| Compound | Symmetry | Method | Result | expt. |
|---|---|---|---|---|
| Cr<sub>5</sub>GeB<sub>2</sub> | I4/mcm | DFT-r2SCAN | Fermi-level density of states 0.28 per eV per atom | - |
| AgGaO2 | I-42d | DFT-HSE06 | computed minimum direct energy gap 1.75 eV; computed SOC-corrected band gap 1.56 eV | AgGaO2 (α, delafossite, R-3m): band gap = 2.38 eV; AgGaO2 (β, Pna21): band gap = 2.1 eV |
| CsCrVI<sub>6</sub> | P312 | r2SCAN+U+rVV10 | Cr-projected spin moment magnitude from a calculation with spin-orbit coupling 3.25 μB; V-projected spin moment magnitude from a calculation with spin-orbit coupling 2.65 μB; net spin moment with SOC 6.02 μB per formula unit | - |
| TlTiVCl6 | C2/c | r2SCAN+U+rVV10 | Bader volume averaged over Tl sites 32.9 Å3; Bader volume averaged over Ti sites 9.6 Å3; Bader volume averaged over V sites 11.3 Å3; Bader volume averaged over Cl sites 30.5 Å3 | - |
| Cs<sub>2</sub>Hg<sub>3</sub>Br<sub>8</sub> | Cm | r2SCAN+rVV10 | Bader volume averaged over Cs sites 38.7 Å3; Bader volume averaged over Hg sites 26.0 Å3; Bader volume averaged over Br sites 38.6 Å3 | - |
| Sr2Cu2In | Immm | DFT-r2SCAN | number of electrons in occupied 3d states per Cu atom 9.8; occupied Cu 3d band center relative to the Fermi level -2.83 eV; number of electrons in occupied 5s states per In atom 1.6; occupied In 5s band center relative to the Fermi level -5.34 eV; number of electrons in occupied 5p states per In atom 3.3; occupied In 5p band center relative to the Fermi level -1.56 eV | - |
| Ca8Rh2Au3 | Cmmm | DFT-r2SCAN | ε<sub>2</sub>^inter(3 eV) 5.0; ε<sub>2</sub>^inter(5 eV) 4.0 | - |
| PbCu<sub>2</sub>(SeO<sub>3</sub>)<sub>2</sub>Br<sub>2</sub> | Cmcm | DFT-r2SCAN | m*<sub>DOS</sub> (electrons) 3.3 mₑ; 300 K effective density of conduction-band states N<sub>C</sub> 1.5e+20 cm⁻³; energy separation to the next conduction band of the same spin 0.00 eV; hole mass 1.5 mₑ; valence band DOS mass 2.4 mₑ; effective DOS N<sub>v</sub> (T = 300 K) 9.3e+19 cm⁻³ | - |
| CaAu<sub>2</sub>GeS<sub>4</sub> | I222 | r2SCAN+rVV10 | electron effective mass along the b axis 0.23 mₑ; electron effective mass along a 0.28 mₑ; conduction-band effective mass along c 0.58 mₑ | - |
| Cr<sub>2</sub>P<sub>3</sub> | C2/m | DFT-r2SCAN | relative change in magnetic moment per unit volumetric strain, (dM/M)/(dV/V) 1.46; bulk modulus 95.4 GPa | - |
| CoNi<sub>2</sub> | I4/mmm | DFT-r2SCAN | modulus of elasticity in shear 102 GPa; Young's modulus of elasticity 265 GPa; Poisson's coefficient ν 0.30; ρ 9.24 g/cm^3; bulk modulus 224 GPa; universal anisotropy index A^U 1.8 | - |
| SrMg4Ni | Pmma | DFT-r2SCAN | ω<sub>p</sub> 4.33 eV; square root of the mean-square Fermi velocity 5.39 ×10⁵ m/s; ρλ 15.2 ×10⁻¹⁶ Ω m²; minimum unscreened plasma frequency 3.53 eV; ω<sub>p</sub>,max 4.77 eV; ρλ along the most favorable axis 13.0 ×10⁻¹⁶ Ω m² | - |
| C<sub>9</sub>H<sub>7</sub>NO<sub>4</sub> | P2<sub>1</sub> | r2SCAN+rVV10 | electron effective mass along the b axis 16 mₑ; electron effective mass along a 22 mₑ | - |
| La3Pd4Cu2 | C2/m | DFT-r2SCAN | shortest Pd–Cu bond length 2.49 Å; shortest La–Pd bond length 3.13 Å | - |
| BaAgZr<sub>2</sub>F<sub>11</sub> | I4<sub>1</sub>/a | DFT-r2SCAN | m*<sub>DOS</sub> (electrons) 23 mₑ; 300 K effective density of conduction-band states N<sub>C</sub> 2.7e+21 cm⁻³; energy of the next conduction band above the lowest one 0.00 eV; valence band DOS mass 30 mₑ; effective DOS N<sub>v</sub> (T = 300 K) 4e+21 cm⁻³; ΔE(VB1–VB2) 0.00 eV | - |
| Rb<sub>3</sub>LiPu<sub>2</sub>O<sub>9</sub> | P-3m1 | r2SCAN+U | shortest Pu–O bond length 1.92 Å; shortest Li–O bond length 2.35 Å; shortest Rb–O bond length 2.97 Å | - |
| NaTaN<sub>2</sub> | R-3m | DFT-r2SCAN | C<sub>11</sub> 448 GPa; C<sub>12</sub> 87.9 GPa; C<sub>13</sub> 37.8 GPa; C<sub>33</sub> 210 GPa; C<sub>44</sub> 57.7 GPa; C<sub>14</sub> 1.9 GPa | - |
| K<sub>4</sub>(O<sub>2</sub>)<sub>6</sub>Br | Im-3 | DFT-HSE06 | computed minimum direct energy gap 1.54 eV | - |
| Sc<sub>3</sub>Hf<sub>5</sub>P<sub>8</sub> | R-3m | DFT-r2SCAN | modulus of elasticity in shear 83.6 GPa; Young's modulus of elasticity 207 GPa; Poisson's coefficient ν 0.24; ρ 7.31 g/cm^3; bulk modulus 132 GPa; universal anisotropy index A^U 0.87 | - |
| triclinic Sr₂ZnIrO₆ | P1̄, No. 2 | DFT-r2SCAN | V<sub>zz</sub> at the Sr nucleus -4.01 ×10²¹ V/m²; asymmetry parameter of the electric field gradient at Sr 0.11; Sr quadrupolar coupling magnitude 29.6 MHz; maximum strontium nuclear quadrupole resonance (NQR) frequency 4.93 MHz; V<sub>zz</sub> at the Zn nucleus 1.32 ×10²¹ V/m²; asymmetry parameter of the electric field gradient at Zn 0.06 | - |
| K<sub>4</sub>Np<sub>3</sub>VS<sub>8</sub> | R-3m | r2SCAN+rVV10 | current spin polarization 100 % | - |
| Eu<sub>3</sub>Co<sub>2</sub>H<sub>12</sub> | P-3m1 | DFT-HSE06 | computed band-gap energy 1.37 eV | - |
| BiIn<sub>2</sub>TeO<sub>8</sub> | Cmmm | DFT-r2SCAN | abs. cross section per particle volume (small sphere in water, 400–700 nm) 9.3 μm²/μm³; abs. cross section per particle volume (small sphere in water, 700–1350 nm) 13 μm²/μm³ | - |
| RbScGeSe<sub>3</sub> | P2<sub>1</sub>/m | r2SCAN+SOC | valence-band spin-splitting energy 0.00 meV; linear spin-splitting coefficient for holes 0.00 eV Å; conduction-band spin splitting Δ<sub>c</sub> 0.00 meV; conduction band spin splitting parameter α<sub>c</sub> 0.00 eV Å | - |
| Sn<sub>5</sub>SbSe<sub>7</sub> | Cmcm | r2SCAN+rVV10 | number of electrons in occupied 4p states per Se atom 4.5; occupied Se 4p band center relative to the Fermi level -3.18 eV | - |
| CaIrPdSn<sub>2</sub> | P4/nmm | DFT-r2SCAN | V<sub>zz</sub> at the Ca nucleus 1.07 ×10²¹ V/m²; asymmetry parameter of the electric field gradient at Ca 0.00; Ca quadrupolar coupling magnitude 1.06 MHz; maximum calcium nuclear quadrupole resonance (NQR) frequency 0.227 MHz; V<sub>zz</sub> at the Pd nucleus 6.46 ×10²¹ V/m²; asymmetry parameter of the electric field gradient at Pd 0.00 | - |
| C<sub>16</sub>H<sub>13</sub>Cl | P-1 | r2SCAN+rVV10 | enthalpy of formation 0.04 eV per atom | - |
| HgP<sub>15</sub> | P-1 | r2SCAN+rVV10 | computed band-gap energy 0.23 eV | - |
| MnFeZn<sub>2</sub> | I4/mmm | DFT-r2SCAN | shortest Mn–Fe bond length 2.64 Å; Zn–Zn nearest-neighbor distance 2.64 Å | - |
| MoTeO<sub>6</sub> | R-3 | DFT-r2SCAN | ΔE(VB1–VB2) 0.00 eV | - |
| tetragonal LiZnGaF₆ | P4₂nm, No. 102 | DFT-r2SCAN | m*<sub>DOS</sub> (electrons) 0.55 mₑ; 300 K effective density of conduction-band states N<sub>C</sub> 1e+19 cm⁻³; energy of the next conduction band above the lowest one 1.64 eV; hole mass 3.1 mₑ; valence band DOS mass 21 mₑ; effective DOS N<sub>v</sub> (T = 300 K) 2.5e+21 cm⁻³ | - |
| BaCaMg<sub>2</sub>Ni | P4/mmm | DFT-r2SCAN | ε<sub>2</sub>^inter(0.5 eV) 32; ε<sub>2</sub>^inter(0.75 eV) 21; ε<sub>2</sub>^inter(1 eV) 17; ε<sub>2</sub>^inter(1.25 eV) 14; ε<sub>2</sub>^inter(1.5 eV) 14; ε<sub>2</sub>^inter(2 eV) 15 | - |